First-principles data

DFT (r2SCAN) predicts that interstitial N in Zr (P63/mmc) (most stable site, N next to 6 Zr) has a N vibrational energy ħω (lowest of three modes, frozen host lattice) of 58 meV, a second-lowest of the three local vibrational mode energies of N (host atoms fixed) of 60 meV and a vibrational quantum hν of N in a rigid host (stiffest of three modes) of 60 meV.